Relaxed structures from a DFT study of a neutral S atom on C's site in H-covered 4H-SiC(11-20)

They can include metastable forms, forms that only their symmetry keeps from distorting, and reference structures, such as a clean host or a free molecule. Many lattices were held, and may come from another functional. Learned potentials proposed many of the starting structures, and made any amorphous part.

A slab (63 C, 32 H, 1 S and 64 Si atoms), relaxed in r2SCAN+rVV10 with the first 32 atoms held:
160
Lattice="10.6518 0 0 0 10.0684 0 0 0 25" pbc="T T F"
H 2.848 2.021 6
H 8.174 2.021 6
H 1.073 4.538 6
H 6.399 4.538 6
H 4.253 7.055 6
H 9.579 7.055 6
H 0.702 9.572 6
H 6.028 9.572 6
H 0.509 2.25 6.335
H 5.835 2.25 6.335
H 4.06 4.767 6.335
H 9.386 4.767 6.335
H 1.266 7.284 6.335
H 6.592 7.284 6.335
H 3.041 9.801 6.335
H 8.367 9.801 6.335
Si 0 0 7.217
Si 5.326 0 7.217
C 0 1.89 7.217
C 5.326 1.89 7.217
Si 3.551 2.517 7.217
Si 8.877 2.517 7.217
C 3.551 4.407 7.217
C 8.877 4.407 7.217
Si 1.775 5.034 7.217
Si 7.101 5.034 7.217
C 1.775 6.924 7.217
C 7.101 6.924 7.217
Si 3.551 7.551 7.217
Si 8.877 7.551 7.217
C 3.551 9.441 7.217
C 8.877 9.441 7.217
Si 2.654 0.004 8.739
Si 7.979 0.005 8.738
C 2.662 1.895 8.743
C 7.987 1.895 8.742
Si 0.892 2.521 8.739
Si 6.217 2.522 8.739
C 0.892 4.402 8.743
C 6.217 4.402 8.74
Si 4.448 5.038 8.739
Si 9.774 5.038 8.738
C 4.439 6.929 8.742
C 9.766 6.929 8.741
Si 0.883 7.556 8.738
Si 6.209 7.556 8.737
C 0.884 9.437 8.744
C 6.209 9.437 8.743
Si 5.322 0.002 10.277
Si 10.647 0.002 10.277
C 0 1.894 10.275
C 5.325 1.894 10.275
Si 3.553 2.52 10.279
Si 8.877 2.52 10.278
C 3.554 4.406 10.275
C 8.88 4.406 10.272
Si 1.779 5.035 10.277
Si 7.104 5.035 10.273
C 1.776 6.928 10.272
C 7.101 6.929 10.269
Si 3.549 7.553 10.276
Si 8.874 7.553 10.274
C 3.547 9.44 10.274
C 8.873 9.44 10.273
Si 2.661 0.002 11.813
Si 7.987 0.001 11.812
C 2.662 1.895 11.816
C 7.988 1.894 11.814
Si 0.887 2.518 11.814
Si 6.213 2.52 11.814
C 0.888 4.405 11.811
C 6.216 4.406 11.802
Si 4.442 5.034 11.815
Si 9.764 5.034 11.812
C 4.439 6.929 11.811
C 9.765 6.928 11.808
Si 0.888 7.551 11.81
Si 6.215 7.551 11.807
C 0.886 9.439 11.811
C 6.212 9.439 11.81
Si 5.325 0.003 13.347
Si 10.651 0 13.348
C 8.875 4.404 13.347
Si 1.777 5.033 13.347
Si 7.099 5.033 13.345
C 1.778 6.927 13.347
C 7.102 6.927 13.34
Si 3.553 7.55 13.348
Si 8.877 7.549 13.345
C 8.876 9.438 13.349
C 5.324 1.894 13.357
C 10.651 1.893 13.353
Si 3.551 2.521 13.354
Si 8.873 2.518 13.352
C 3.55 4.407 13.358
C 3.55 9.439 13.352
Si 2.663 0.004 14.887
Si 7.986 0.002 14.885
C 2.666 1.899 14.898
C 7.983 1.895 14.893
Si 0.885 2.517 14.891
Si 6.214 2.532 14.891
C 0.89 4.403 14.881
C 6.207 4.402 14.858
Si 4.451 5.035 14.893
Si 9.754 5.032 14.888
C 4.44 6.928 14.887
C 9.77 6.924 14.876
Si 0.888 7.549 14.881
Si 6.222 7.546 14.877
C 0.891 9.438 14.883
C 6.21 9.441 14.882
Si 10.648 0 16.416
C 5.32 1.903 16.447
C 10.641 1.887 16.426
Si 3.548 2.521 16.441
Si 8.871 2.531 16.424
C 8.867 4.398 16.415
Si 1.76 5.033 16.421
C 1.78 6.922 16.424
C 7.119 6.919 16.388
Si 8.874 7.545 16.401
Si 3.545 7.563 16.41
C 3.549 9.442 16.43
C 8.884 9.431 16.416
Si 5.323 10.052 16.421
C 3.561 4.402 16.452
Si 7.05 4.998 16.463
C 2.636 1.89 17.946
C 7.978 1.87 17.947
Si 0.876 2.524 17.948
C 0.828 4.383 17.916
Si 9.735 5.042 17.936
C 4.47 6.944 17.925
C 9.777 6.916 17.917
Si 6.245 7.517 17.902
Si 0.875 7.553 17.942
C 0.912 9.416 17.92
C 6.257 9.379 17.908
Si 8.001 10.047 17.943
Si 2.653 0.013 17.956
Si 6.188 2.3 18.039
Si 4.215 5.125 18.038
H 1.319 4.737 18.831
H 9.265 7.287 18.815
H 4.012 7.382 18.824
H 5.743 9.676 18.829
H 0.395 9.763 18.827
H 8.486 2.223 18.852
H 3.136 2.256 18.855
S 5.91 4.209 19.078
H 3.254 4.853 19.146
H 6.915 7.041 19.146
H 5.524 1.561 19.153
H 0.19 2.049 19.187
H 9.043 4.584 19.175
H 1.568 7.085 19.18
H 3.344 9.612 19.191
H 8.685 9.591 19.186
H 5.193 3.703 20.222

A slab (63 C, 32 H, 1 S and 64 Si atoms), relaxed in r2SCAN+rVV10 with the first 32 atoms held:
160
Lattice="10.6518 0 0 0 10.0684 0 0 0 25" pbc="T T F"
H 2.848 2.021 6
H 8.174 2.021 6
H 1.073 4.538 6
H 6.399 4.538 6
H 4.253 7.055 6
H 9.579 7.055 6
H 0.702 9.572 6
H 6.028 9.572 6
H 0.509 2.25 6.335
H 5.835 2.25 6.335
H 4.06 4.767 6.335
H 9.386 4.767 6.335
H 1.266 7.284 6.335
H 6.592 7.284 6.335
H 3.041 9.801 6.335
H 8.367 9.801 6.335
Si 0 0 7.217
Si 5.326 0 7.217
C 0 1.89 7.217
C 5.326 1.89 7.217
Si 3.551 2.517 7.217
Si 8.877 2.517 7.217
C 3.551 4.407 7.217
C 8.877 4.407 7.217
Si 1.775 5.034 7.217
Si 7.101 5.034 7.217
C 1.775 6.924 7.217
C 7.101 6.924 7.217
Si 3.551 7.551 7.217
Si 8.877 7.551 7.217
C 3.551 9.441 7.217
C 8.877 9.441 7.217
Si 2.654 0.005 8.737
Si 7.98 0.004 8.738
C 2.662 1.895 8.742
C 7.988 1.895 8.742
Si 0.892 2.522 8.738
Si 6.218 2.521 8.739
C 0.892 4.402 8.744
C 6.218 4.402 8.745
Si 4.448 5.039 8.739
Si 9.774 5.039 8.739
C 4.44 6.929 8.737
C 9.765 6.929 8.742
Si 0.883 7.556 8.738
Si 6.209 7.555 8.738
C 0.884 9.437 8.743
C 6.21 9.436 8.744
Si 5.322 0.001 10.277
Si 10.648 0.001 10.276
C 0.001 1.894 10.274
C 5.327 1.894 10.274
Si 3.553 2.52 10.276
Si 8.879 2.519 10.277
C 3.555 4.406 10.276
C 8.88 4.406 10.275
Si 1.78 5.036 10.278
Si 7.105 5.036 10.278
C 1.775 6.929 10.273
C 7.102 6.928 10.274
Si 3.549 7.553 10.27
Si 8.875 7.553 10.277
C 3.547 9.441 10.271
C 8.874 9.44 10.274
Si 2.663 0.001 11.809
Si 7.988 -0.001 11.812
C 2.664 1.895 11.81
C 7.989 1.894 11.812
Si 0.889 2.517 11.812
Si 6.214 2.517 11.812
C 0.891 4.404 11.815
C 6.215 4.405 11.815
Si 4.439 5.039 11.815
Si 9.767 5.034 11.814
C 4.437 6.93 11.798
C 9.765 6.928 11.811
Si 6.212 7.55 11.813
Si 0.889 7.551 11.813
C 0.887 9.439 11.81
C 6.213 9.438 11.813
Si 3.552 2.521 13.347
Si 8.878 2.514 13.348
Si 8.878 7.549 13.349
Si 3.549 7.552 13.338
C 3.549 9.44 13.345
C 8.877 9.437 13.35
Si 0.001 10.066 13.348
Si 5.324 10.065 13.349
C 0.002 1.893 13.35
C 5.327 1.892 13.351
C 3.555 4.406 13.36
C 8.88 4.402 13.354
Si 1.779 5.036 13.353
Si 7.104 5.034 13.352
C 1.774 6.928 13.35
C 7.105 6.926 13.354
C 4.442 6.926 14.844
Si 2.662 0.003 14.882
C 2.664 1.904 14.88
C 7.991 1.889 14.886
Si 0.891 2.52 14.885
Si 6.216 2.512 14.886
C 0.895 4.407 14.895
C 6.216 4.4 14.892
Si 4.449 5.048 14.894
Si 9.769 5.034 14.89
C 9.76 6.925 14.888
Si 0.898 7.549 14.896
Si 6.202 7.545 14.886
C 0.888 9.437 14.883
C 6.212 9.432 14.889
Si 7.986 10.063 14.885
C 0 1.885 16.42
C 5.328 1.883 16.425
Si 3.554 2.507 16.42
Si 8.889 2.515 16.415
C 8.878 4.397 16.429
Si 1.783 5.045 16.436
Si 7.105 5.019 16.428
C 1.794 6.924 16.43
C 7.076 6.908 16.444
Si 8.872 7.545 16.424
Si 3.599 7.561 16.423
C 8.875 9.426 16.422
C 3.546 9.457 16.409
Si 5.311 10.06 16.418
Si 10.649 10.062 16.418
C 3.562 4.42 16.457
Si 2.658 0.001 17.938
C 2.639 1.872 17.922
C 7.993 1.864 17.924
Si 0.892 2.514 17.944
Si 6.245 2.476 17.944
C 6.22 4.34 17.939
C 0.864 4.377 17.931
C 9.789 6.912 17.922
Si 0.89 7.55 17.946
C 0.913 9.412 17.917
C 6.23 9.422 17.933
Si 7.998 10.067 17.946
Si 9.772 5.042 17.953
Si 6.315 7.58 18.011
Si 4.443 4.805 18.052
H 3.142 2.22 18.831
H 8.493 2.237 18.828
H 1.368 4.723 18.846
S 4.428 6.837 18.832
H 9.296 7.28 18.83
H 0.406 9.759 18.829
H 5.738 9.779 18.848
H 6.72 4.682 18.858
H 0.203 2.04 19.181
H 5.555 2.011 19.182
H 3.802 4.159 19.225
H 9.081 4.578 19.191
H 1.538 7.089 19.206
H 7.163 7.166 19.175
H 3.347 9.618 19.178
H 8.675 9.594 19.185
H 4.917 6.254 20.182

A slab (63 C, 32 H, 1 S and 64 Si atoms), relaxed in r2SCAN+rVV10 with the first 32 atoms held:
160
Lattice="10.6518 0 0 0 10.0684 0 0 0 25" pbc="T T F"
H 2.848 2.021 6
H 8.174 2.021 6
H 1.073 4.538 6
H 6.399 4.538 6
H 4.253 7.055 6
H 9.579 7.055 6
H 0.702 9.572 6
H 6.028 9.572 6
H 0.509 2.25 6.335
H 5.835 2.25 6.335
H 4.06 4.767 6.335
H 9.386 4.767 6.335
H 1.266 7.284 6.335
H 6.592 7.284 6.335
H 3.041 9.801 6.335
H 8.367 9.801 6.335
Si 0 0 7.217
Si 5.326 0 7.217
C 0 1.89 7.217
C 5.326 1.89 7.217
Si 3.551 2.517 7.217
Si 8.877 2.517 7.217
C 3.551 4.407 7.217
C 8.877 4.407 7.217
Si 1.775 5.034 7.217
Si 7.101 5.034 7.217
C 1.775 6.924 7.217
C 7.101 6.924 7.217
Si 3.551 7.551 7.217
Si 8.877 7.551 7.217
C 3.551 9.441 7.217
C 8.877 9.441 7.217
Si 2.653 0.004 8.739
Si 7.98 0.004 8.74
C 2.661 1.894 8.742
C 7.988 1.895 8.743
Si 0.891 2.521 8.74
Si 6.218 2.522 8.74
C 0.89 4.402 8.743
C 6.218 4.403 8.743
Si 4.448 5.039 8.731
Si 9.773 5.038 8.739
C 4.439 6.93 8.742
C 9.764 6.929 8.743
Si 0.882 7.556 8.74
Si 6.209 7.556 8.739
C 0.883 9.436 8.745
C 6.209 9.437 8.745
Si 5.322 0.001 10.28
Si 10.647 0.001 10.279
C 0 1.894 10.276
C 5.326 1.894 10.276
Si 3.552 2.518 10.275
Si 8.878 2.519 10.279
C 3.551 4.404 10.256
C 8.88 4.406 10.274
Si 1.778 5.036 10.275
Si 7.106 5.036 10.277
C 1.774 6.928 10.276
C 7.1 6.929 10.275
Si 3.547 7.554 10.278
Si 8.874 7.554 10.279
C 3.546 9.44 10.276
C 8.872 9.44 10.276
Si 2.659 0 11.815
Si 7.987 0.001 11.816
C 2.661 1.893 11.812
C 7.989 1.895 11.814
Si 0.886 2.517 11.815
Si 6.213 2.517 11.816
C 0.888 4.405 11.812
C 6.215 4.406 11.812
Si 4.439 5.034 11.782
Si 9.765 5.036 11.813
C 4.435 6.927 11.814
C 9.762 6.929 11.815
Si 0.885 7.551 11.816
Si 6.213 7.551 11.816
C 0.885 9.439 11.815
C 6.211 9.439 11.816
Si 3.553 2.508 13.347
C 3.545 4.399 13.308
C 8.876 4.402 13.347
Si 1.77 5.041 13.348
Si 10.65 0 13.354
C 0 1.894 13.355
C 5.325 1.893 13.356
Si 8.873 2.515 13.356
Si 7.11 5.035 13.351
C 1.772 6.93 13.359
C 7.099 6.928 13.353
Si 3.546 7.557 13.356
Si 8.874 7.553 13.355
C 3.55 9.437 13.353
C 8.875 9.441 13.355
Si 5.327 10.066 13.358
Si 4.509 5.082 14.738
Si 7.988 0.002 14.898
C 2.658 1.872 14.882
C 7.986 1.896 14.891
Si 0.878 2.507 14.901
Si 6.212 2.514 14.899
C 0.872 4.402 14.883
C 6.225 4.403 14.891
Si 9.733 5.037 14.896
C 4.436 6.935 14.894
C 9.757 6.93 14.893
Si 0.878 7.558 14.896
Si 6.218 7.555 14.901
C 0.882 9.437 14.892
C 6.213 9.439 14.89
Si 2.661 10.032 14.9
C 5.342 1.877 16.447
C 10.639 1.888 16.429
Si 3.558 2.312 16.439
Si 8.867 2.532 16.432
C 8.853 4.41 16.435
Si 1.604 5.094 16.442
C 1.759 6.938 16.445
C 7.089 6.933 16.431
Si 8.854 7.554 16.433
C 8.874 9.438 16.431
Si 5.341 10.047 16.448
Si 10.637 10.066 16.431
Si 7.058 5.048 16.494
Si 3.581 7.499 16.513
C 3.555 9.412 16.453
S 3.655 4.459 16.614
C 7.971 1.896 17.936
C 0.821 4.374 17.948
C 9.762 6.916 17.941
C 0.895 9.414 17.936
C 6.265 9.435 17.937
Si 7.993 0.03 17.964
C 2.622 1.848 17.953
Si 0.876 2.51 17.958
Si 6.217 2.564 18.004
Si 9.726 5.044 17.981
Si 0.859 7.557 17.981
Si 6.226 7.569 17.985
Si 2.645 10.044 17.988
C 6.259 4.422 18.058
C 4.481 6.973 18.072
H 3.155 2.279 18.814
H 8.489 2.272 18.828
H 7.029 4.619 18.822
H 1.394 4.729 18.819
H 9.246 7.289 18.835
H 0.381 9.772 18.841
H 5.744 9.781 18.842
H 4.021 7.572 18.875
Si 4.643 5.199 18.975
H 0.189 2.038 19.192
H 5.53 2.02 19.209
H 9.069 4.579 19.23
H 1.554 7.083 19.209
H 7.029 7.145 19.161
H 3.321 9.598 19.233
H 8.696 9.629 19.191
H 5.401 5.734 20.194

A slab (63 C, 32 H, 1 S and 64 Si atoms), relaxed in r2SCAN+rVV10 with the first 32 atoms held:
160
Lattice="10.6518 0 0 0 10.0684 0 0 0 25" pbc="T T F"
H 2.848 2.021 6
H 8.174 2.021 6
H 1.073 4.538 6
H 6.399 4.538 6
H 4.253 7.055 6
H 9.579 7.055 6
H 0.702 9.572 6
H 6.028 9.572 6
H 0.509 2.25 6.335
H 5.835 2.25 6.335
H 4.06 4.767 6.335
H 9.386 4.767 6.335
H 1.266 7.284 6.335
H 6.592 7.284 6.335
H 3.041 9.801 6.335
H 8.367 9.801 6.335
Si 0 0 7.217
Si 5.326 0 7.217
C 0 1.89 7.217
C 5.326 1.89 7.217
Si 3.551 2.517 7.217
Si 8.877 2.517 7.217
C 3.551 4.407 7.217
C 8.877 4.407 7.217
Si 1.775 5.034 7.217
Si 7.101 5.034 7.217
C 1.775 6.924 7.217
C 7.101 6.924 7.217
Si 3.551 7.551 7.217
Si 8.877 7.551 7.217
C 3.551 9.441 7.217
C 8.877 9.441 7.217
Si 2.654 0.004 8.74
Si 7.98 0.004 8.739
C 2.662 1.895 8.744
C 7.988 1.895 8.743
Si 0.892 2.521 8.739
Si 6.218 2.521 8.74
C 0.891 4.402 8.743
C 6.218 4.402 8.745
Si 4.448 5.038 8.74
Si 9.773 5.038 8.74
C 4.441 6.929 8.741
C 9.765 6.929 8.741
Si 0.882 7.556 8.732
Si 6.209 7.556 8.739
C 0.883 9.437 8.743
C 6.209 9.437 8.745
Si 5.323 0.002 10.28
Si 10.648 0.004 10.277
C 0.001 1.895 10.274
C 5.327 1.894 10.277
Si 3.554 2.519 10.28
Si 8.878 2.519 10.279
C 3.554 4.406 10.276
C 8.88 4.406 10.276
Si 1.779 5.035 10.276
Si 7.105 5.035 10.279
C 1.777 6.927 10.259
C 7.101 6.928 10.274
Si 3.549 7.553 10.275
Si 8.873 7.554 10.277
C 3.547 9.44 10.276
C 8.873 9.441 10.275
Si 2.663 0.001 11.816
Si 7.988 0.002 11.816
C 2.665 1.895 11.817
C 7.99 1.895 11.814
Si 0.889 2.517 11.813
Si 6.214 2.516 11.817
C 0.89 4.404 11.813
C 6.216 4.404 11.815
Si 4.441 5.033 11.816
Si 9.765 5.034 11.817
C 4.439 6.928 11.812
C 9.764 6.929 11.811
Si 0.886 7.553 11.784
Si 6.213 7.552 11.812
C 0.886 9.44 11.813
C 6.213 9.439 11.815
Si 10.645 0.01 13.35
C 10.65 1.895 13.348
Si 1.777 5.027 13.349
C 1.779 6.924 13.316
C 7.1 6.925 13.347
Si 3.556 7.556 13.347
Si 8.867 7.551 13.35
Si 5.332 0 13.359
C 5.33 1.894 13.357
Si 3.553 2.513 13.359
Si 8.875 2.517 13.357
C 3.553 4.406 13.357
C 8.879 4.405 13.356
Si 7.102 5.031 13.355
C 3.553 9.438 13.356
C 8.875 9.438 13.353
Si 0.812 7.605 14.743
C 2.667 1.887 14.897
C 7.996 1.892 14.893
Si 0.881 2.485 14.899
Si 6.224 2.517 14.896
C 0.886 4.386 14.881
C 6.219 4.405 14.894
Si 4.446 5.027 14.897
Si 9.76 5.029 14.905
C 4.45 6.927 14.882
C 9.751 6.926 14.892
Si 6.241 7.552 14.895
C 6.22 9.44 14.894
C 0.883 9.451 14.89
Si 2.667 10.065 14.898
Si 8.002 10.065 14.905
Si 5.342 0.014 16.44
C 0.002 1.873 16.437
C 5.338 1.893 16.434
Si 3.565 2.491 16.446
Si 8.893 2.519 16.435
C 3.564 4.385 16.438
C 8.886 4.402 16.439
Si 1.772 4.841 16.445
Si 7.121 5.037 16.435
C 7.115 6.925 16.432
Si 3.719 7.622 16.437
C 8.882 9.431 16.436
C 3.561 9.457 16.445
Si 8.904 7.553 16.493
Si 0.002 10.034 16.49
S 1.665 7 16.629
C 2.651 1.871 17.949
C 7.979 1.884 17.935
C 6.196 4.385 17.931
C 4.491 6.917 17.947
C 6.251 9.42 17.934
Si 8.002 0.01 17.97
Si 0.885 2.487 17.986
Si 6.234 2.523 17.961
C 0.856 4.342 17.952
Si 4.454 5.045 17.971
Si 9.775 5.058 17.99
Si 6.242 7.558 17.973
C 0.861 9.484 18.045
Si 2.629 10.053 18.007
C 9.674 6.918 18.059
H 0.403 0.067 18.809
H 3.16 2.249 18.846
H 8.489 2.255 18.834
H 6.712 4.732 18.839
H 1.389 4.751 18.825
H 8.897 7.105 18.816
H 3.919 7.287 18.812
H 5.734 9.761 18.842
Si 0.562 7.758 19.02
H 0.191 2.049 19.227
H 5.536 2.05 19.191
H 9.109 4.479 19.194
H 3.759 4.596 19.205
H 6.899 7.089 19.222
H 3.382 9.604 19.209
H 8.687 9.609 19.201
H 10.388 8.37 20.155

A slab (63 C, 32 H, 1 S and 64 Si atoms), relaxed in r2SCAN+rVV10 with the first 32 atoms held:
160
Lattice="10.6518 0 0 0 10.0684 0 0 0 25" pbc="T T F"
H 2.848 2.021 6
H 8.174 2.021 6
H 1.073 4.538 6
H 6.399 4.538 6
H 4.253 7.055 6
H 9.579 7.055 6
H 0.702 9.572 6
H 6.028 9.572 6
H 0.509 2.25 6.335
H 5.835 2.25 6.335
H 4.06 4.767 6.335
H 9.386 4.767 6.335
H 1.266 7.284 6.335
H 6.592 7.284 6.335
H 3.041 9.801 6.335
H 8.367 9.801 6.335
Si 0 0 7.217
Si 5.326 0 7.217
C 0 1.89 7.217
C 5.326 1.89 7.217
Si 3.551 2.517 7.217
Si 8.877 2.517 7.217
C 3.551 4.407 7.217
C 8.877 4.407 7.217
Si 1.775 5.034 7.217
Si 7.101 5.034 7.217
C 1.775 6.924 7.217
C 7.101 6.924 7.217
Si 3.551 7.551 7.217
Si 8.877 7.551 7.217
C 3.551 9.441 7.217
C 8.877 9.441 7.217
Si 2.653 0.006 8.738
Si 7.979 0.005 8.74
C 2.663 1.896 8.744
C 7.988 1.894 8.744
Si 0.892 2.525 8.74
Si 6.219 2.521 8.739
C 0.897 4.405 8.745
C 6.215 4.401 8.736
Si 4.444 5.04 8.735
Si 9.78 5.035 8.736
C 4.438 6.93 8.743
C 9.765 6.929 8.743
Si 0.884 7.555 8.74
Si 6.206 7.557 8.736
C 0.883 9.438 8.745
C 6.208 9.437 8.745
Si 5.318 0.002 10.276
Si 10.648 0.008 10.278
C 0.003 1.898 10.278
C 5.327 1.895 10.279
Si 3.551 2.525 10.284
Si 8.885 2.52 10.276
C 3.556 4.41 10.265
C 8.884 4.406 10.271
Si 1.78 5.035 10.289
Si 7.114 5.035 10.251
C 1.773 6.93 10.277
C 7.098 6.927 10.272
Si 3.544 7.551 10.279
Si 8.874 7.552 10.277
C 3.546 9.439 10.276
C 8.873 9.439 10.277
Si 2.653 0.006 11.807
C 2.661 1.888 11.813
C 7.993 1.891 11.818
Si 0.892 2.532 11.819
Si 6.219 2.507 11.813
C 0.901 4.414 11.827
C 6.22 4.401 11.789
Si 4.433 5.024 11.809
Si 9.798 5.032 11.802
C 4.431 6.926 11.822
C 9.76 6.927 11.815
Si 0.882 7.556 11.811
Si 6.201 7.554 11.801
C 0.882 9.441 11.811
C 6.212 9.433 11.812
Si 7.991 10.066 11.815
Si 7.215 5.102 13.166
Si 3.547 2.505 13.348
C 3.551 4.351 13.287
C 8.897 4.399 13.344
C 7.105 6.941 13.349
Si 3.524 7.574 13.349
Si 5.318 10.031 13.346
Si 0.007 0 13.352
C 0.004 1.885 13.352
C 5.328 1.855 13.35
Si 8.891 2.508 13.351
Si 1.794 5.055 13.441
C 1.753 6.947 13.351
Si 8.892 7.555 13.358
C 3.538 9.45 13.353
C 8.882 9.433 13.356
Si 2.654 0.009 14.901
C 2.66 1.9 14.903
C 8.021 1.863 14.906
Si 6.224 2.254 14.904
Si 0.866 2.514 14.902
C 0.82 4.365 14.901
S 6.146 4.416 14.932
Si 9.752 5.022 14.91
Si 3.786 5.22 14.908
C 9.749 6.921 14.908
C 4.402 6.973 14.905
Si 6.199 7.523 14.909
Si 0.882 7.553 14.905
C 0.88 9.443 14.901
C 6.216 9.42 14.905
Si 8.011 10.033 14.903
Si 0.002 0.004 16.446
Si 1.792 5.055 16.361
C 0.001 1.884 16.455
C 5.32 1.853 16.459
Si 3.546 2.511 16.453
Si 8.897 2.514 16.455
C 3.54 4.352 16.538
C 8.903 4.4 16.489
C 1.752 6.945 16.46
C 7.105 6.939 16.481
Si 3.514 7.58 16.452
Si 8.888 7.559 16.453
C 3.535 9.449 16.454
C 8.883 9.432 16.452
Si 5.308 10.034 16.454
Si 7.228 5.105 16.696
C 0.89 4.401 17.933
Si 2.647 0.019 17.985
Si 7.985 0.006 17.972
C 2.643 1.879 17.963
C 7.968 1.877 17.954
Si 0.901 2.544 17.968
Si 6.215 2.502 17.979
C 6.183 4.374 18.035
Si 4.423 5.04 18.006
Si 9.821 5.048 18.009
C 4.44 6.919 17.95
C 9.779 6.921 17.968
Si 0.876 7.568 17.986
Si 6.183 7.567 17.997
C 0.906 9.427 17.957
C 6.236 9.419 17.957
H 1.446 4.742 18.821
H 8.479 2.248 18.853
H 3.151 2.261 18.858
H 3.928 7.285 18.852
H 9.26 7.29 18.863
H 0.389 9.793 18.856
H 5.722 9.786 18.857
H 6.636 4.655 18.998
H 5.518 2.017 19.205
H 0.207 2.076 19.207
H 9.105 4.586 19.236
H 1.572 7.097 19.221
H 6.868 7.084 19.233
H 3.343 9.606 19.213
H 8.668 9.605 19.211
H 3.765 4.621 19.279

A slab (63 C, 32 H, 1 S and 64 Si atoms), relaxed in r2SCAN+rVV10 with the first 32 atoms held:
160
Lattice="10.6518 0 0 0 10.0684 0 0 0 25" pbc="T T F"
H 2.848 2.021 6
H 8.174 2.021 6
H 1.073 4.538 6
H 6.399 4.538 6
H 4.253 7.055 6
H 9.579 7.055 6
H 0.702 9.572 6
H 6.028 9.572 6
H 0.509 2.25 6.335
H 5.835 2.25 6.335
H 4.06 4.767 6.335
H 9.386 4.767 6.335
H 1.266 7.284 6.335
H 6.592 7.284 6.335
H 3.041 9.801 6.335
H 8.367 9.801 6.335
Si 0 0 7.217
Si 5.326 0 7.217
C 0 1.89 7.217
C 5.326 1.89 7.217
Si 3.551 2.517 7.217
Si 8.877 2.517 7.217
C 3.551 4.407 7.217
C 8.877 4.407 7.217
Si 1.775 5.034 7.217
Si 7.101 5.034 7.217
C 1.775 6.924 7.217
C 7.101 6.924 7.217
Si 3.551 7.551 7.217
Si 8.877 7.551 7.217
C 3.551 9.441 7.217
C 8.877 9.441 7.217
Si 2.654 0.005 8.74
Si 7.981 0.004 8.741
C 2.662 1.896 8.743
C 7.987 1.894 8.743
Si 0.892 2.522 8.74
Si 6.218 2.519 8.738
C 0.893 4.403 8.743
C 6.215 4.4 8.735
Si 4.446 5.039 8.738
Si 9.776 5.037 8.735
C 4.439 6.93 8.744
C 9.765 6.929 8.743
Si 0.883 7.556 8.74
Si 6.209 7.557 8.739
C 0.883 9.437 8.745
C 6.21 9.437 8.745
Si 5.322 0.001 10.278
Si 10.649 0.002 10.281
C 0 1.894 10.275
C 5.326 1.893 10.275
Si 3.552 2.519 10.28
Si 8.879 2.518 10.278
C 3.555 4.407 10.274
C 8.881 4.405 10.267
Si 1.78 5.037 10.276
Si 7.107 5.034 10.254
C 1.776 6.93 10.277
C 7.1 6.926 10.275
Si 3.548 7.554 10.279
Si 8.877 7.552 10.281
C 3.548 9.441 10.277
C 8.873 9.439 10.278
Si 2.66 0.002 11.816
C 2.661 1.894 11.814
C 7.991 1.892 11.816
Si 0.884 2.516 11.817
Si 6.217 2.504 11.812
C 0.887 4.402 11.803
C 6.209 4.399 11.792
Si 4.431 5.041 11.813
Si 9.777 5.036 11.803
C 4.438 6.932 11.819
C 9.766 6.928 11.817
Si 0.888 7.555 11.818
Si 6.213 7.557 11.815
C 0.886 9.442 11.817
C 6.216 9.435 11.813
Si 7.994 10.065 11.822
Si 7.203 5.094 13.19
C 5.315 1.86 13.34
C 3.522 4.402 13.338
C 8.899 4.405 13.341
Si 0.005 0.003 13.363
C -0.001 1.897 13.357
Si 3.537 2.508 13.359
Si 8.878 2.513 13.36
Si 1.738 5.037 13.354
C 1.768 6.93 13.358
C 7.111 6.938 13.357
Si 3.54 7.56 13.355
Si 8.897 7.553 13.372
C 3.542 9.437 13.357
C 8.883 9.434 13.358
Si 5.323 10.026 13.355
Si 2.655 0.004 14.901
C 2.654 1.898 14.891
C 8.005 1.861 14.897
Si 6.215 2.278 14.896
Si 0.872 2.53 14.908
C 0.877 4.415 14.893
Si 9.743 5.027 14.945
Si 4.226 5.1 14.901
C 4.425 6.943 14.9
C 9.752 6.928 14.917
Si 0.877 7.551 14.91
C 0.885 9.441 14.897
C 6.219 9.409 14.908
Si 8.011 10.036 14.912
S 6.273 4.431 15.028
Si 6.237 7.501 14.958
Si 0.009 0.017 16.446
C 0.002 1.894 16.441
C 5.303 1.867 16.437
Si 3.538 2.528 16.429
Si 8.89 2.544 16.446
C 3.515 4.409 16.443
C 1.778 6.934 16.435
Si 3.533 7.569 16.447
C 3.542 9.444 16.437
Si 5.309 10.045 16.448
C 8.932 4.373 16.469
Si 1.73 5.044 16.459
Si 8.904 7.571 16.492
C 8.893 9.449 16.454
C 7.129 6.943 16.554
Si 7.509 5.251 17.352
C 2.647 1.908 17.94
C 7.957 1.898 17.942
C 4.446 6.933 17.945
C 0.937 9.445 17.94
Si 2.666 0.043 17.971
Si 7.984 0.031 17.972
Si 6.187 2.485 17.984
Si 0.888 2.56 17.966
C 0.858 4.412 17.96
Si 4.388 5.057 17.987
C 9.847 6.965 17.993
Si 0.926 7.583 17.98
Si 6.187 7.61 18.032
C 6.226 9.458 17.957
Si 9.71 5.083 18.137
C 6.082 4.323 18.166
H 3.162 2.291 18.831
H 8.458 2.284 18.842
H 3.911 7.291 18.836
H 0.416 9.788 18.846
H 5.719 9.846 18.85
H 1.417 4.728 18.855
H 9.33 7.369 18.876
H 5.505 1.906 19.177
H 0.206 2.056 19.195
H 6.309 4.469 19.237
H 3.593 4.662 19.184
H 1.662 7.127 19.196
H 3.37 9.643 19.198
H 8.663 9.629 19.211
H 6.811 7.174 19.314
H 9.469 4.539 19.527
